Simulation summary

r²SCAN+rVV10 gives the band of the bend of OH bonded to Si (mixed with the Si-O stretch of OH bonded to Si; motion of the slab's own bonds; 4 modes per cell) at the reacting site before the step O-H* + SiMe2(NMe2)2 → O-SiMe(NMe2)2* + CH4 on α-cristobalite SiO2(101) slab bearing 4.9 single silanols (≡Si-OH) per square nanometer of surface (1.6 nm² supercell) (remark: not checked against measurements) a per-cell infrared absorption intensity for light polarized normal to the surface of 130 km/mol.

r2SCAN gives MgO (Fm-3m) (in shear on (001) along [100], other stresses relaxed) a d(Mg–O) of the most stretched bond at shear strain γ = 17.5% of 2.199 angstrom, a d(Mg–O) of the most stretched bond at shear strain γ = 21% of 2.259 angstrom, a d(Mg–O) of the most stretched bond at shear strain γ = 24.5% of 2.348 angstrom, a d(Mg–O) of the most stretched bond at shear strain γ = 26.2% of 2.403 angstrom and a d(Mg–O) of the most stretched bond at shear strain γ = 28% of 2.465 angstrom.

r²SCAN+rVV10 + harmonic transition-state theory on rescaled rev-vdW-DF2 geometries and vibrations predicts that near-surface O out-diffusion in W(110) (1.8 O atoms/nm², from its most stable site 2.15 to 4.3 Å deep to that on the surface) has a log₁₀ rate constant (s⁻¹) at 200 °C of 6.9, a log₁₀ rate constant (s⁻¹) at 300 °C of 8.0 and a log₁₀ rate constant (s⁻¹) at 400 °C of 8.7.

r²SCAN with HSE06 band edges predicts that the ruthenium interstitial (Ru_i) in Cu2 O1 (No. 224) (remark: a lower state may be missing; the guest may have taken a host atom's site; spin-orbit coupling matters here, and is left out; less sure for a partly filled d or f shell) has a donor level (0/1+) above E_v of 1.16 eV, a donor ionization energy (0/1+) of 0.88 eV, an acceptor ionization energy (1-/0) of 1.90 eV and an acceptor level (1-/0) below E_c of 0.14 eV.

ωB97X-D3(BJ) predicts that the addition channel of the gas-phase WOCl4 + BH3 reaction leading to WH(BH2O)Cl4 (remark: a species has a lower, rearranged form) has a ΔS_r(T = 298 K, P = 1 bar) of -114.4 J/(mol K) and a ΣZPE(products) − ΣZPE(reactants) of 9.3 kJ/mol.

rev-vdW-DF2//r²SCAN+rVV10 gives the reaction Ge-H* + Ge2H6 → Ge-GeH3* + GeH4 on dimerized (100) face of Si0.5Ge0.5 (2×1 reconstruction, every dimer atom singly H-terminated) (1.22 nm² surface unit cell) (remark: r2SCAN+rVV10 missed its lab check on barriers; one random arrangement of the alloy) a ΔE‡ (from the adsorbed state) of 2.01 eV and a transition-state level, with the zero of energy at the separated reactants of 1.67 eV.

HSE06 predicts that the hydrogen interstitial (H_i) in monoclinic ZrO2 (No. 14) (spin state with total moment 1 μB for defect charge 0 and 0 μB for defect charge -1, metastable form of the defect at charge 0) (remark: one charge is never the lowest (negative U)) has a mass-weighted displacement ΔQ between charge states 0 and -1 of 2.88 amu^½ Å and a ΔR_max between charge states 0 and -1 of 0.59 angstrom.

r²SCAN+rVV10 predicts that antipolar orthorhombic (Pbca) HfO2 with Zr on 75% of the cation sites, with the dopants filling adjacent cation planes in turn, normal to the polar phase's c axis (variable-cell relaxation to zero stress, Zr24Hf8O64 supercell) has an average effective coordination number of Zr of 6.8, an average bond length of Zr of 2.149 angstrom, an average effective coordination number of Hf of 6.9, an average bond length of Hf of 2.137 angstrom, an average effective coordination number of O of 3.5 and an average bond length of O of 2.144 angstrom.